{"compound": "H interstitial in amorphous Ga2O3", "system": "sample #4, 180 atoms", "method": "HISS", "remark": "a learned potential made the glass; not checked against measurements", "(+1/-1) transition level below the conduction band minimum (most stable site for each charge state, hydride only for charge -1) [eV]": 0.34, "CTL (+1/-1) depth from the CBM, most stable site at each charge [eV]": 0.37}